Calculated properties

* Cs2TlAsI6 [R-3]: TASK calculated TASK lowest direct band gap minus fundamental band gap 0.00 eV
* tetragonal GaAgSiSe4 [I-4, #82]: TASK calculated TASK lowest direct band gap minus fundamental band gap 0.27 eV
* monoclinic CaAg2C4N4 [P2/m, #10]: TASK calculated TASK lowest direct band gap minus fundamental band gap 0.27 eV
* triclinic BeVO6P [P1, #1]: TASK calculated TASK lowest direct band gap minus fundamental band gap 0.09 eV